Simulation summary

Within ωB97M-V/C-PCM//B3LYP-D4, the aqueous cleavage of the Si-N bond of Si(OPO(OH)2)(OH)2-NHSiH3 (a cluster model of nitride in phosphoric acid) by two HF (with 3 extra water molecules treated explicitly, 1 mol L⁻¹ preassembled etchant, via an associative pathway) (remark: this method missed its lab check; ωB97M-V's Si-N barriers are far below those from measured etch rates) is found to have a Gibbs energy barrier at 25 °C (largest rise from the reactants or any minimum reached first) of 33.3 kJ/mol and a log10 of the Eyring rate per bond in s⁻¹ (25 °C, 1 mol/L of preassociated etchant) of 7.0.
the aqueous-phase hydrolysis of the Ge-Si linkage by water in the GeH2(SiH3)-SiH3 cluster representing SiGe (6 additional explicit water molecules, pure water, direct pathway without an adduct) was studied in ωB97M-V/C-PCM//B3LYP-D4 (remark: this method missed its lab check; rough, as its top isn't a saddle; ωB97M-V's barriers for Ge and SiGe are far above those from measured etch rates), where its Gibbs energy barrier at 25 °C (largest rise from the reactants or any minimum reached first) equals 204.5 kJ/mol and its log10 of the Eyring rate per bond in s⁻¹ (25 °C, in pure water) equals -23.0.
Within DLPNO-CCSD(T)/CBS//B3LYP-D4 plus ωB97M-V/SMD solvation, the reaction of SiH2(OH)-SiH3 with H2O2/HF in water (Si-Si bond oxidation, silicon cluster model) (nonconcerted oxidation, 3 additional explicit H₂O, 1 M preformed etchant complex) (remark: this method missed its lab check) is found to have a Gibbs energy barrier at 25 °C (largest rise from the reactants or any minimum reached first) of 101.8 kJ/mol and a log10 of the Eyring rate per bond in s⁻¹ (25 °C, 1 mol/L of preassociated etchant) of -5.0.
Within PBE0-D3(BJ)/SMD//B3LYP-D4, Ge-Si bond oxidation by H2O2 + HF in water (SiGe, cluster model Ge(OH)3-SiH3) (alternative pathway (not the lowest found), stepwise oxidation, +3 explicit H2O, 1 M etchant preassociated) (remark: this method missed its lab check; rough, as a constrained structure stands in for a saddle; ωB97M-V's barriers for Ge and SiGe are far above those from measured etch rates) is found to have a Gibbs energy barrier at 25 °C (largest rise from the reactants or any minimum reached first) of 72.7 kJ/mol.
the aqueous oxidation of the Si-Ge bond of SiF3-Ge(GeH3)3 (a cluster model of SiGe) by HO2⁻ (3 further explicit waters, etchant at 1 mol/L, multistep oxidation) was studied in ωB97M-V/SMD//B3LYP-D4 (remark: this method missed its lab check; another path, with a much lower barrier, may be taken instead; ωB97M-V's barriers for Ge and SiGe are far above those from measured etch rates), where its Gibbs energy barrier at 25 °C (largest rise from the reactants or any minimum reached first) equals 36.6 kJ/mol and its log10 of the Eyring rate per bond in s⁻¹ (25 °C, 1 mol/L of etchant) equals 6.4.
the reaction of H3O⁺(aq) with the SiO2 model cluster Si(OH)3-OSiH3 that hydrolyzes the Si–O bond (6 extra explicit H2O, [etchant] = 1 M, associative pathway) was studied in LC-ωPBE-D3(BJ)/SMD//B3LYP-D4 (remark: this method missed its lab check; probably too high, as the hydronium must stay beside the bond), where its Gibbs energy barrier at 25 °C (largest rise from the reactants or any minimum reached first) equals 72.3 kJ/mol and its log10 of the Eyring rate per bond in s⁻¹ (25 °C, 1 mol/L of etchant) equals 0.1.
the aqueous cleavage of the Si-N bond of Si(CH3)2(NH2)-NHSiH3 (a cluster model of SiCN) by two HF (3 further explicit waters, etchant at 1 mol/L, its parts already together, associative path) was studied in PBE0-D3(BJ)/SMD//B3LYP-D4 (remark: this method missed its lab check; ωB97M-V's Si-N barriers are far below those from measured etch rates), where its Gibbs energy barrier at 25 °C (largest rise from the reactants or any minimum reached first) equals 38.4 kJ/mol and its log10 of the Eyring rate per bond in s⁻¹ (25 °C, 1 mol/L of preassociated etchant) equals 6.1.
the aqueous cleavage of the Si-O bond of Si-OH at a corner of the cage Si4O6, whose other corners bear H (a cluster model of SiO2) by OH⁻ (3 further explicit waters, etchant at 1 mol/L, a second alternative to the lowest path found, associative path) was studied in PBE0-D3(BJ)/SMD//B3LYP-D4 (remark: this method missed its lab check), where its Gibbs energy barrier at 25 °C (largest rise from the reactants or any minimum reached first) equals 67.0 kJ/mol.
the aqueous cleavage of the Si-Ge bond of Si(OH)2-Ge on an edge of a ten-atom cage cut from silicon and capped with H, as on a (100) face, with Si elsewhere (a cluster model of SiGe) by OH⁻ (3 further explicit waters, etchant at 1 mol/L, associative path) was studied in ωB97M-V/C-PCM//B3LYP-D4 (remark: this method missed its lab check; ωB97M-V's barriers for Ge and SiGe are far above those from measured etch rates), where its Gibbs energy barrier at 25 °C (largest rise from the reactants or any minimum reached first) equals 53.6 kJ/mol and its log10 of the Eyring rate per bond in s⁻¹ (25 °C, 1 mol/L of etchant) equals 3.4.
Within ωB97M-V/SMD//B3LYP-D4, the aqueous oxidation of the Si-Si bond of Si(SiH3)2(OH)-SiH3 (a cluster model of silicon) by H2O2 with H3O⁺ (3 further explicit waters, etchant at 1 mol/L, its parts already together, an alternative to the lowest path found, multistep oxidation) (remark: this method missed its lab check) is found to have a Gibbs energy barrier at 25 °C (largest rise from the reactants or any minimum reached first) of 123.4 kJ/mol.
the combined attack of HF and H3O⁺ on a SiH(GeH3)2-OH cluster representing SiGe with Si–O bond rupture in aqueous medium (direct mechanism without adduct formation, not the lowest-energy route found, 3 extra explicit waters, 1 mol L⁻¹ pre-associated etchant) was studied in ωB97M-V/SMD//B3LYP-D4 (remark: this method missed its lab check), where its Gibbs energy barrier at 25 °C (largest rise from the reactants or any minimum reached first) equals 44.2 kJ/mol.
Ge–Si bond oxidation by peracetic acid in water (GeH(SiH3)2–SiH3 cluster model of SiGe) (3 extra explicit H2O, [etchant] = 1 M, multistep oxidation, not the lowest path found) was studied in LC-ωPBE-D3(BJ)/SMD//B3LYP-D4 (remark: this method missed its lab check; rough, as a constrained structure stands in for a saddle; ωB97M-V's barriers for Ge and SiGe are far above those from measured etch rates), where its Gibbs energy barrier at 25 °C (largest rise from the reactants or any minimum reached first) equals 123.6 kJ/mol.